Calculated properties

| crystal | system | theory | result |
|---|---|---|---|
| second transition state in the aqueous oxidation of the Si-Si bond of SiH(SiH3)F-SiH3 (a cluster model of silicon) by H2O2 | 3 further explicit waters, etchant at 1 mol/L, multistep oxidation; at this point: Si-O forms, Si-Si breaks, O-O breaks and H transfer | B3LYP-D4/C-PCM | Si-Si distance (bond to the leaving group) 2.452 Å; magnitude of the imaginary frequency 198 cm-1 |
| second transition state in the aqueous cleavage of the Si-Si bond of SiH2(OH)-SiF3 (a cluster model of silicon) by OH⁻ | 3 further explicit waters, etchant at 1 mol/L, associative path; at this point: Si-Si breaks | B3LYP-D4/C-PCM | Si-Si distance (bond to the leaving group) 2.811 Å; magnitude of the imaginary frequency 66 cm-1 |
| second transition state in the aqueous oxidation of the Si-Si bond of Si(OSiH3)2(SiH3)-SiH3 (a cluster model of silicon under its native oxide) by H2O2 | 3 further explicit waters, etchant at 1 mol/L, multistep oxidation; at this point: Si-O forms, Si-Si breaks, O-O breaks and H transfer | B3LYP-D4/C-PCM | Si-Si distance (bond to the leaving group) 2.501 Å; magnitude of the imaginary frequency 376 cm-1 |
| first intermediate in the aqueous cleavage of the Si-Si bond of SiH(SiH3)2-SiH3 (a cluster model of silicon) by water (helped by ethylenediamine) | 3 further explicit waters, etchant at 1 mol/L, associative path; at this point: adduct | B3LYP-D4/C-PCM | Si-Si distance (bond to the leaving group) 2.343 Å; Si-O distance (new bond) 1.889 Å; angle between the new bond and the bond to the leaving group 97 degrees |
| first intermediate in the aqueous cleavage of the Si-Si bond of SiH2(OH)-SiH3 (a cluster model of silicon) by HF | 3 further explicit waters, etchant at 1 mol/L, associative path; at this point: adduct | B3LYP-D4/C-PCM | Si-Si distance (bond to the leaving group) 2.361 Å; Si-F distance (new bond) 1.888 Å; angle between the new bond and the bond to the leaving group 85 degrees |
| first transition state in the aqueous oxidation of the Si-Si bond of Si(OH)3-SiH3 (a cluster model of silicon) by H2O2 | 2 further explicit waters, etchant at 1 mol/L, multistep oxidation; at this point: Si-O forms and 2 H transfers | B3LYP-D4/C-PCM | Si-Si distance (bond to the leaving group) 2.371 Å; magnitude of the imaginary frequency 555 cm-1; Si-O distance (forming bond) 1.863 Å; angle between the forming bond and the bond to the leaving group 84 degrees |
| the intermediate in the aqueous oxidation of the Si-Si bond of SiH2(OH)-Si(SiH3)2GeH3 (a cluster model of SiGe) by peracetic acid | 3 further explicit waters, etchant at 1 mol/L, multistep oxidation; at this point: adduct | B3LYP-D4/C-PCM | Si-Si distance (bond to the leaving group) 2.384 Å |
| the first transition state in the aqueous oxidation of the Si-Si bond of SiH(SiH3)(OH)-SiH3 (a cluster model of silicon) by peracetic acid | 3 further explicit waters, etchant at 1 mol/L, multistep oxidation; at this point: Si-O forms and 2 H transfers | B3LYP-D4/C-PCM | Si-Si distance (bond to the leaving group) 2.370 Å; magnitude of the imaginary frequency 512 cm-1; Si-O distance (forming bond) 2.041 Å; angle between the forming bond and the bond to the leaving group 89 degrees |
| the intermediate in the aqueous cleavage of the Si-Si bond of SiH2-SiH2 in the ring SiH2(SiH2)3 (a cluster model of amorphous silicon) by OH⁻ | 3 further explicit waters, etchant at 1 mol/L, direct path with no adduct; at this point: with the bond broken and a new group on the center | B3LYP-D4/C-PCM | Si-Si distance (bond to the leaving group) 4.213 Å; Si-O distance (new bond) 1.669 Å; angle between the new bond and the bond to the leaving group 88 degrees |
| the first intermediate in the aqueous oxidation of the Si-Si bond of Si(SiH3)2F-SiH3 (a cluster model of silicon) by HO2⁻ | 3 further explicit waters, etchant at 1 mol/L, multistep oxidation; at this point: adduct | B3LYP-D4/C-PCM | Si-Si distance (bond to the leaving group) 2.351 Å; Si-O distance (new bond) 2.139 Å; angle between the new bond and the bond to the leaving group 87 degrees |
| the second transition state in the aqueous cleavage of the Si-Si bond of SiH(OSiH3)(SiH3)-SiH3 (a cluster model of silicon's native oxide) by OH⁻ | 3 further explicit waters, etchant at 1 mol/L, associative path; at this point: Si-Si breaks | B3LYP-D4/C-PCM | Si-Si distance (bond to the leaving group) 3.413 Å; magnitude of the imaginary frequency 59 cm-1 |
| third transition state in the aqueous oxidation of the Si-Si bond of SiH2(OH)-Si(SiH3)2GeH3 (a cluster model of SiGe) by H2O2 | 3 further explicit waters, etchant at 1 mol/L, multistep oxidation; at this point: Si-O forms, Si-Si breaks, O-O breaks and H transfer | B3LYP-D4/C-PCM | Si-Si distance (bond to the leaving group) 2.478 Å; magnitude of the imaginary frequency 459 cm-1 |